DFT results

GaIn₄P₂As₃ in Imm2, no. 44, ε_biax = +2% in the (001) plane; HISS; computed minimum direct energy gap: 1.139 eV; total energy per atom referenced to zero strain: 6.525 meV/atom; average in-plane stress (tensile positive): 1.990 GPa
BaCaGa₄O₈ in Imm2, no. 44, pressure: 20 GPa; HSE06; computed E_gap: 5.30 eV